Q: What does HSE06 on r2SCAN geometries give for an O atom (bonded to 3 In and 1 Zn; 3.44 Å from the defect) at interstitial H (charge -1; as a hydroxyl; nearest metals Zn at 2.6 Å, In at 2.7 Å, In at 2.8 Å, Zn at 2.9 Å and In at 3.1 Å) in amorphous In-Zn oxide (In:Zn = 2:1) (remark: such values missed their lab check; a learned potential made the glass; it may ionize in a larger cell; metals trap two of the electrons, and in HSE06 such forms are almost never as stable as charge +1)?
A: The C_Q(¹⁷O) is 1.55 MHz.

Q: What does r2SCAN+rVV10 give for the etch step (*O)3Si(OH) + HF(g) → (*O)2SiF(OH) + *OH (HF breaking the Si-O back bond, with a neighbouring group of the surface as the proton's relay) on a-SiO₂ with a free-OH surface coverage of 1.4 groups/nm² (Si site with initial Si-O bond lengths of 1.62, 1.64, 1.64 and 1.66 Å, cleavage of the 1.64 Å bond, 1.45 nm² surface cell) (remark: one patch of a glass that a learned potential made; one site of one small amorphous model; other bonds change too; the product has a lower form; the surface is metastable, as it has a lower form)?
A: The change in surface-normal dipole per cell with products adsorbed vs. the pre-reaction surface (outward positive) is 0.00 e Å.

Task: estimate the ωB97M-V/SMD//B3LYP-D4 result for the third transition state in the aqueous cleavage of the Si-Ge bond of Si(GeH3)(OH)2-GeH3 (a cluster model of SiGe) by HF2⁻ with NH4⁺ (3 further explicit waters, etchant at 1 mol/L, its parts already together, associative path; at this point: 3 H transfers).
Answer: IAO charge on the central Si atom 1.59 e and intrinsic atomic orbital (IAO) charge of the departing germanium -0.12 e

Q: What does r2SCAN + T-matrix and Boltzmann transport give for interstitial F in zinc-blende GaP (F-43m) (charge -1, no free-carrier scattering, 1e20 defects/cm³) (remark: this method missed its lab check on dopants that give free carriers; the defect's scattering is probably a little low)?
A: The lattice thermal conductivity at 300 K with defect scattering from force-constant changes only (defect mass neglected) is 48.3 W/(m·K).

Task: estimate the HSE06 result for the W(In)–V(Ga) pair in InGaZnO₄ (indium gallium zinc oxide) (No. 10) (ordered cations, ground-state configuration in each charge state) (remark: not checked against measurements).
Answer: ε(2+/+) − Ev 0.70 eV, pressure derivative of the (+2/+1) level position above the valence-band maximum -17 meV/GPa and linear pressure coefficient of E_CBM − ε(+2/+1) 40 meV/GPa

Q: What does r2SCAN+rVV10 give for octafluorocyclobutane adsorbed on Ge(100)-(2×1), with one Cl on each dimer atom (0.78 intact molecules per nm²)?
A: The minimum nonbonded F(ads)···Cl(surf) distance is 3.27 Å.

Q: What does PBEsol on HSE06 geometries give for the point defect Cu(Ga) in beta-gallia (charge -1, spin 1/2, on the Ga site with 6 O at a mean 2.00 Å, about C1 symmetry, nucleus: O with 2 Ga at 1.80 to 1.88 Å and 1 Cu at 2.08 Å, 2.08 Å from the atom with the most spin)?
A: The ¹⁷O Fermi contact term is -9.13 MHz, the anisotropic ¹⁷O hyperfine coupling constant b (A∥ = a + 2b) is -5.91 MHz, the CQ(¹⁷O) is -4.45 MHz and the integrated spin magnetization in the atom's Voronoi volume is 0.032 electrons.

Q: What does PBEsol on rescaled r2SCAN geometries give for the Ru_Cu-N_i pair in Cu (copper) (No. 225) (supercell of 108 sites, pair distance 3.12 Å, 3 shared host neighbours, N with 6 neighbouring Cu) (remark: not checked against measurements)?
A: The binding energy (positive for attraction) is -0.102 eV.

Q: What does transition-state theory on HSE06-D3(BJ)//r2SCAN+rVV10 give for HfCl4 adsorbed on a full inhibitor layer of trimethoxy(propyl)silane (bound by Si(nPr)(OMe)3 + H* → SiC5H13O2* + CH4O; 2.3 per nm²) on hydroxylated monoclinic ZrO2(-111), with 4.5 bridging OH per nm² (1.33 nm² cell) (remark: not checked against measurements; with estimated vibrations)?
A: The common logarithm of k_des in s⁻¹ for the molecularly adsorbed species leaving intact at 150 °C is 11.1, the common logarithm of k_des in s⁻¹ for the molecularly adsorbed species leaving intact at 250 °C is 12.1 and the common logarithm of k_des in s⁻¹ for the molecularly adsorbed species leaving intact at 350 °C is 12.8.

Task: estimate the ωB97M(2)//PBE0-D3(BJ) result for the gas-phase reaction Sn(OMe)4 + NH3 → Sn(NH2)(OMe)3 + MeOH (remark: not checked against measurements; the saddle lies below the separated products; the reactants first form a complex; the barrier from the reactants' complex may be much higher).
Answer: one-step barrier height in enthalpy at 298 K with respect to the free reactants 3.2 kJ/mol

Task: estimate the transition-state theory on r2SCAN+rVV10 result for the reaction [C2F3O2]* + Hf(NMe2)4 → NMe2* + [C2F3O2]Hf(NMe2)3* (Hf(NMe2)4 = tetrakis(dimethylamido)hafnium) at a full inhibitor layer of CF3COOH (bound by CF3COOH + OH* → C2O2F3* + H2O; 4.2 per nm²) on amorphous HfO2 with 6.7 OH per nm² (1.19 nm² cell, gas at 10 Pa) (remark: not checked against measurements; from a constrained structure, not a true saddle; one patch of a glass that a learned potential made; the constraint may raise the top; the top lies beyond the product, and no barrier on the way was located; with estimated vibrations).
Answer: log10(ν / s⁻¹) of the reaction out of the adsorbed state at 250 °C 7.5

Q: What does PBEsol give for ZrAu3 (Pmmn) (r2SCAN structure, axes a < c < b)?
A: The specific Sharvin conductance, (111) plane is 0.514 ×10¹⁵ S/m².

Q: What does HSE06-D3(BJ)//r2SCAN+rVV10 give for the reaction SiHCl3(g) + H* → SiHCl2* + HCl(g) (exchange with a surface group; the two bonds swap partners) at a surface Ge atom next to Ge on hydrogen-passivated silicon (001) surface with 2×1 periodicity (2.36 nm² surface cell) (remark: not checked against measurements)?
A: The activation barrier relative to the adsorbed state is 1.80 eV, the ΔETS with reactants at infinite separation as reference is 1.34 eV, the reverse activation energy from the adsorbed products is 1.30 eV and the maximum uphill energy along the full pathway through desorption, from any state to any later one is 1.80 eV.

Q: What does rev-vdW-DF2 give for the band of the twist of SiH2 bonded to Cl and Si (one mode per cell) at the reacting site after the step SiH2Cl2(g) → SiH2Cl* + Cl* (at two bonded surface atoms (bare Si and bare Si)) on otherwise H-passivated (110) surface of Si (cell area 1.3 nm²) (remark: the product may have lower forms)?
A: The vibrational frequency in the harmonic approximation is 688 cm^-1.

Q: What does r2SCAN on r2SCAN+rVV10 geometries give for an S atom (bonded to 4 Mo of the surface) of reacted H2S (split into S (on Mo) and 2 × H (on Mo)) on bare Mo(110) slab (surface coverage 0.89 nm⁻²) (remark: other products may be lower)?
A: The Bader atomic charge q(S) in the electronic ground state is -0.88 e, the q_Bader(S) with the core hole (hole charge included) is -0.66 e and the number of electrons gained by the adsorbate on core-hole formation from Bader analysis, which overestimates the charge transfer is 0.79.

Q: What does transition-state theory on r2SCAN+rVV10 give for the reaction O-[C3H9Si]* + MoCp2H2 → O-MoH(C5H5)2* + [C3H9Si]H (MoCp2H2 = bis(cyclopentadienyl)dihydridomolybdenum) at a full inhibitor layer of (dimethylamino)trimethylsilane (bound by SiMe3(NMe2) + H* → SiC3H9* + C2H7N; 2.7 per nm²), less one molecule per cell, on amorphous Al₂O₃ with 7.2 OH per 100 Å² of surface (A = 1.11 nm², P = 10 Pa) (remark: not checked against measurements; from a constrained structure, not a true saddle; one patch of a glass that a learned potential made; the slab has a lower form; with estimated vibrations)?
A: The log10 of the net rate per site in s⁻¹ at 150 °C, for this reaction in the absence of competing ones is -31.9, the log10 of the net rate per site in s⁻¹ at 250 °C, for this reaction in the absence of competing ones is -26.0 and the log10 of the net rate per site in s⁻¹ at 350 °C, for this reaction in the absence of competing ones is -21.9.